Calculated properties

Crystal; Space group; Case; Theory; Result
Cs2TlIrBr6; Fm-3m; element: Cs; r2SCAN, harmonic; square root of the one-axis MSD of cesium atoms at 298 K calculated with the r²SCAN functional 0.215 Å
La2PoO2; I4/mmm; -; r²SCAN; "mass density 7.44 g/cm3; E_compound − E_competing phases -226 meV atom⁻¹; cohesive energy of the solid 6.35 eV atom⁻¹"
Li₂CdGeO₄; I-42m; -; r²SCAN; net spin moment 0.00 μB per atom
Cs₂Te₃; Cmc2₁; -; HSE06; calculated lowest direct bandgap 1.27 eV